Simulation summary

amorphous oxide of In and Ga in the atomic ratio 1:2, Ga atom (bonded to 4 O; to 5 O without the defect; 3.72 Å from the defect) at an O vacancy with one H 3.4 Å away (charge +1; as H on metal; the missing O was bonded to 1 In and 3 Ga; the metals nearest to the vacant site are Ga at 1.8 Å, Ga at 2.0 Å, Ga at 2.2 Å, In at 2.7 Å and Ga at 3.3 Å)
functional: LAK on r²SCAN geometries
remark: such values missed their lab check; a learned potential made the glass
C_Q (e²qQ/h) of ⁷¹Ga: 12.4 MHz

amorphous oxide of Ga and Zn in the atomic ratio 5:1, Ga atom (bonded to 4 O; 3.51 Å from the defect) at an O vacancy holding one H (charge -1; as H on metal; the missing O was bonded to 2 Ga and 2 Zn; nearest metals Zn at 1.6 Å, Ga at 1.8 Å, Ga at 2.1 Å, Zn at 2.2 Å and Ga at 3.2 Å)
functional: r²SCAN
remark: such values missed their lab check; a learned potential made the glass; metals trap two of the electrons
C_Q (e²qQ/h) of ⁷¹Ga: 15.5 MHz
η (EFG): 0.11

amorphous Ga$_{2}$O$_{3}$, Ga atom (with a share of the trapped electrons; neighbours O at 1.89, 1.91 and 2.00 Å; nearest metal Ga at 2.46 Å; 2.48 Å from the defect) at interstitial H (charge -1; as a hydroxyl; nearest metals Ga at 2.5 Å, Ga at 2.6 Å, Ga at 3.1 Å, Ga at 3.1 Å and Ga at 3.2 Å)
functional: HSE06 on r²SCAN geometries
remark: such values missed their lab check; a learned potential made the glass; metals trap two of the electrons; includes a lasting rearrangement of the glass
C_Q (e²qQ/h) of ⁷¹Ga: 31.8 MHz
η (EFG): 0.52

amorphous In-Ga oxide (In:Ga = 1:5), Ga atom (bonded to 4 O; 2.14 Å from the defect) at an O vacancy with two H 3.9 and 4.1 Å away (charge 0; as two H on metals; the missing O was bonded to 3 Ga; the metals nearest to the vacant site are Ga at 2.1 Å, Ga at 2.1 Å, Ga at 2.8 Å, Ga at 2.9 Å and Ga at 2.9 Å)
functional: LAK on r²SCAN geometries
remark: such values missed their lab check; a learned potential made the glass; includes a lasting rearrangement of the glass
C_Q (e²qQ/h) of ⁷¹Ga: -19.0 MHz

amorphous oxide of Ga and Zn in the atomic ratio 2:1, Ga atom (bonded to 4 O; 2.40 Å from the defect) at an O vacancy (charge +2; the missing O was bonded to 2 Ga and 1 Zn; nearest metals Ga at 1.8 Å, Zn at 2.3 Å, Ga at 2.4 Å, Ga at 3.1 Å and Ga at 3.1 Å)
functional: r²SCAN
remark: such values missed their lab check; a learned potential made the glass
C_Q (e²qQ/h) of ⁷¹Ga: 23.9 MHz
η (EFG): 0.12

amorphous In-Ga-Zn oxide (In:Ga:Zn = 1:4:1), Ga atom (with a share of the trapped electrons; neighbours O at 1.89, 1.95 and 1.95 Å; nearest metal Ga at 2.59 Å; 1.56 Å from the defect) at an O vacancy (charge 0; the missing O was bonded to 2 Ga and 1 Zn; nearest metals Ga at 1.5 Å, Ga at 1.6 Å, Zn at 2.2 Å, Zn at 3.6 Å and Zn at 3.6 Å)
functional: LAK on r²SCAN geometries
remark: such values missed their lab check; a learned potential made the glass
C_Q (e²qQ/h) of ⁷¹Ga: -21.6 MHz
η (EFG): 0.39